First-principles data

Within r²SCAN+rVV10, RbAlMo2O8 [P-3m1] is found to have a heat of formation of -2.45 eV atom⁻¹. 1T-hafnium disulphide was studied in r²SCAN+rVV10, where its net magnetic moment μ equals 0.00 μB per atom. Within Boltzmann equation in r²SCAN, La₃BN₃F₃ [No. 176] (temperature: 300) is found to have a directionally averaged lattice thermal conductivity κ_L at 300 K from the r2SCAN phonon BTE of 5.03 W/mK. ThIr₂Si₂ [No. 129] was studied in DFT (r2SCAN), where its charge-current spin polarization P_j (majority spin positive) equals 0.0 %, its lowest Drude plasma frequency in any crystal direction equals 1.73 eV, its ħω_p (largest principal component) equals 4.14 eV, its ρλ equals 17.0 10⁻¹⁶ Ω m², its product of bulk resistivity and mean free path along the most favourable axis equals 12.8 10⁻¹⁶ Ω m² and its (ρλ)_max (worst axis) equals 48.3 10⁻¹⁶ Ω m². sodium hexafluoroantimonate(V) [No. 149] was studied in hybrid DFT (HSE06), where its calculated band gap equals 7.70 eV. Within linear response in PBEsol, Li2AgSi [F-43m] is found to have an electron-phonon coupling parameter λ_el-ph of 0.34. Within hybrid DFT (HSE06), CaPb₂Cl₆ [No. 71] is found to have a calculated smallest direct band-gap energy E_g,dir of 4.74 eV. Within DFT (r2SCAN), BaCdAs₂O₇ [No. 2] is found to have a net magnetic moment μ of 0.00 μB per atom. Within rev-vdW-DF2, SnI₂Cl₆ [No. 87] is found to have a crystallographic density D_x of 3.35 g/cm³ and an energy above the lowest-energy combination of other phases of 60 meV per atom. Within DFT-PBEsol, BaLa₂ZnO₅ [No. 140] is found to have a heat of formation of -2.87 eV atom⁻¹. AlF3 [Fd-3m] was studied in HSE06, on the structure from r²SCAN+rVV10, where its high-frequency dielectric constant (HSE06) equals 1.68. Within DFT (r2SCAN), Bi(BF₄)F₂ [No. 1] is found to have a heat of formation of -2.81 eV atom⁻¹. rubidium perrhenate [No. 141] was studied in DFT (r2SCAN), where its average volume per atom equals 19.6 Å^3/atom. Within r²SCAN, from the optical spectrum, K2Au [Pnma] is found to have a free-carrier plasma energy of 2.57 eV. RbAl₂PTe₆ [No. 1] was studied in the learned potential PET-MAD, at its own relaxed structure and not DFT's, where its MLIP-relaxed volume equals 35.11 Å^3/atom, its formation energy from a machine learning potential at its own optimized geometries equals -0.497 eV atom⁻¹ and its MLIP energy above competing phases (MLIP-relaxed structures) equals 54 meV per atom. Within Boltzmann equation in PET-MAD, on a structure that the potential relaxed and DFT didn't, AlBO3 [R-3c] (temperature: 300) is found to have an average phonon thermal conductivity at 300 K from Boltzmann transport with an ML potential of 40.59 W/mK, a lattice thermal conductivity (LTC) along the highest-LTC direction, MLFF-based BTE, 300 K of 41.02 W/mK, a smallest principal value of the MLIP-based BTE lattice thermal conductivity tensor at 300 K of 39.73 W/mK, a lattice thermal conductivity anisotropy ratio κ_max/κ_min at 300 K (BTE, machine-learned potential) of 1.03, an orientation-averaged phonon thermal conductivity at 300 K excluding phonon-isotope scattering (BTE with MLIP force constants) of 41.17 W/mK and a mode-averaged relative phonon linewidth ⟨Γ/ω⟩ (MLFF + BTE, 300 K) of 0.6 %. Within DFT (r2SCAN), CsB(OH)4·2H2O [P-421c] is found to have a heat of formation of -1.43 eV atom⁻¹. LiBeP [No. 186] was studied in r²SCAN+rVV10, where its calculated band gap equals 1.81 eV. lithium superoxide [No. 12] was studied in r²SCAN+rVV10, where its crystallographic density D_x equals 2.00 g/cm³, its energy above the lowest-energy combination of other phases equals 208 meV per atom and its E_coh per atom equals 3.28 eV atom⁻¹. Within r²SCAN+rVV10, KPbLaF₆ [No. 174] is found to have an average volume per atom of 15.2 Å^3/atom. Within r²SCAN, for the best-conducting or the mean polarisation, NbMoSeS₂ [No. 2] (remark: above a zero of ε1 at 0.74 eV that is too damped to count) is found to have a lowest plasmon energy for the most conductive or the average polarisation of 22.92 eV. SrPd₂As₂ [No. 139] was studied in DFT-PBEsol, where its crystallographic density D_x equals 7.72 g/cm³ and its density of states at the Fermi level equals 0.37 per eV per atom. Ca₂PdSiI [No. 160] was studied in DFT (r2SCAN), where its average volume per atom equals 26.4 Å^3/atom. calcium hydride fluoride [No. 216] was studied in hybrid DFT (HSE06), where its calculated smallest direct band-gap energy E_g,dir equals 6.63 eV.